Simulation summary

tetragonal Mg$_{5}$Pd in P4/mmm
functional: MACE-MPA-0 (machine-learned potential)
volume: 20.5 Å³ per atom

Co2NiZnN in P4/mmm
functional: HSE06 hybrid DFT
net magnetic moment: 0.63 μB per atom

orthorhombic ZnSbTe in Pmn2$_{1}$
functional: N12
volume: 25.4 Å³ per atom

monoclinic YCuAg in C2/m
functional: r2SCAN meta-GGA
density of states within about 0.2 eV of the Fermi level: 0.478 states/eV per atom
Drude plasma energy (mean over directions): 4.278 eV
resistivity times mean free path, ρλ (mean over directions): 15.46 10⁻¹⁶ Ω m²